Simulation summary

| Crystal | Symmetry | Case | Functional | Remark | Result |
|---|---|---|---|---|---|
| diamond (C) | - | P substitutional (P_C), sublattice concentration 1/32 | r²SCAN | - | lattice constant a 3.618 Å; mean distance from the doped site to its 4 nearest neighbours 1.714 Å; change in volume per atom 4.698 % |
| AgCoF4 | P2/m | Ni-for-Co substitution (Ni_Co), sublattice concentration 1/4 | PBEsol | - | lattice constant a 5.076 Å; lattice constant b 3.090 Å; lattice constant c 5.101 Å; mean distance from the doped site to its 6 nearest neighbours 1.919 Å; change in volume per atom -1.321 % |
| monoclinic Cu2S3Si | - | Fe-for-Si substitution (Fe_Si), sublattice concentration 1/6 | r²SCAN | - | lattice constant a 6.323 Å; lattice constant b 11.10 Å; lattice constant c 6.322 Å; mean distance from the doped site to its 4 nearest neighbours 2.266 Å; change in volume per atom 0.578 % |
| Mg2Pd3Y | P4/mmm | Ca-for-Y substitution (Ca_Y), sublattice concentration 1/4 | r²SCAN | - | lattice constant a 3.279 Å; lattice constant c 9.838 Å; mean distance from the doped site to its 14 nearest neighbours 3.137 Å; change in volume per atom -0.358 % |
| BaIn2O4 | P21/m | Tl substituting for In (site 1 of 2), 1 in 8 | r²SCAN | - | lattice constant a 6.409 Å; lattice constant b 4.374 Å; lattice constant c 8.105 Å; mean distance from the doped site to its 6 nearest neighbours 2.298 Å; change in volume per atom 1.107 % |
| Au3Cu13 | Amm2 | Pd-for-Au substitution (Pd_Au) (next to 2 Au and 10 Cu), sublattice concentration 1/6 | r²SCAN | - | lattice constant a 7.270 Å; lattice constant b 7.422 Å; lattice constant c 7.472 Å; mean distance from the doped site to its 12 nearest neighbours 2.631 Å; change in volume per atom -0.704 % |
| rhombohedral double perovskite Ba2BiO6Ta | - | Zn-for-Bi substitution (Zn_Bi), sublattice concentration 1/4 | r²SCAN | - | lattice constant a 5.996 Å; lattice constant c 14.60 Å; mean distance from the doped site to its 6 nearest neighbours 2.224 Å; change in volume per atom -3.954 % |
| AgCl6CoRb2 | Fm-3m | O-for-Cl substitution (O_Cl), sublattice concentration 1/24 | r²SCAN | doubtful: the cells may be in different spin or electronic states, so their differences needn't come from the stated change | lattice constant a 9.972 Å; change in volume per atom 2.238 % |
| Pt3Se8Sn | C2/m | - | r2SCAN+rVV10 | - | lattice constant a 23.25 Å; lattice constant b 3.747 Å; lattice constant c 6.484 Å |
| kagome-staircase Ni3O8V2 | - | Ti-for-vanadium substitution (Ti_V), sublattice concentration 1/4 | r²SCAN | - | lattice constant a 5.862 Å; lattice constant b 11.39 Å; lattice constant c 8.202 Å; mean distance from the doped site to its 4 nearest neighbours 1.841 Å; change in volume per atom -0.002 % |
| VNi | P4/nmm | Co substituting for Ni, 1 in 16 | r²SCAN | - | lattice constant a 2.942 Å; lattice constant c 5.447 Å; mean distance from the doped site to its 14 nearest neighbours 2.632 Å; change in volume per atom -0.119 % |
| L12 MnNi3 | Pm-3m | Be substituting for Mn, 1 in 8 | r²SCAN | - | lattice constant a 3.530 Å; mean distance from the doped site to its 12 nearest neighbours 2.447 Å; change in volume per atom -1.569 % |
| IrRh3 | I4/mmm | Au substituting for Rh (site 1 of 2), 1 in 24 | r²SCAN | - | lattice constant a 3.819 Å; lattice constant c 7.642 Å; mean distance from the doped site to its 12 nearest neighbours 2.742 Å; change in volume per atom 0.765 % |
| CaO8S2Sr | P-3m1 | F-for-O substitution (F_O) (1-fold site), sublattice concentration 1/24 | r²SCAN | - | lattice constant a 5.275 Å; lattice constant c 7.423 Å; mean distance from the doped site to its nearest neighbour 2.264 Å; change in volume per atom 0.581 % |
| O8SiSrV2 | P-3 | - | r²SCAN | - | lattice constant a 5.292 Å; lattice constant c 6.595 Å |
| A15 IrNb3 | - | Cu-for-Nb substitution (Cu_Nb), sublattice concentration 1/24 | r²SCAN | - | lattice constant a 5.131 Å; mean distance from the doped site to its 14 nearest neighbours 2.961 Å; change in volume per atom -1.102 % |